First-principles data

## bare cubic TaN(100), distorted, Si atom (bonded to 2 H and 2 I, and to N of the surface) of intact adsorbed SiH2I2, coverage 0.65 per nm²
r2SCAN+rVV10 results
remark: the thin slab distorts; the surface is metastable, as it has a lower form; at best metastable, as a reacted form is lower
Si–H bond length: 1.47 Å
shortest Si-I bond distance: 2.76 Å
length of the longest silicon–iodine bond: 2.80 Å
length of the Si-N bond to the substrate: 1.74 Å
vertical distance above the highest heavy atom of the adsorbate-free surface: 2.1 Å